Computed values

* Pt2NiSn (P4/mmm): r2SCAN lightness in the CIE L*a*b* color space 85, color coordinate a* -2, CIELAB b* 7, C* 7
* rhombohedral Sc₂Pd₆B (R-3m): r2SCAN number of 3d electrons per scandium atom in filled states 1.6, occupied Sc 3d band center relative to the Fermi level -3.42 eV, number of 4d electrons per palladium atom in filled states 9.3, occupied Pd 4d band center relative to the Fermi level -3.95 eV, number of 2p electrons per boron atom in filled states 2.5, occupied B 2p band center relative to the Fermi level -5.20 eV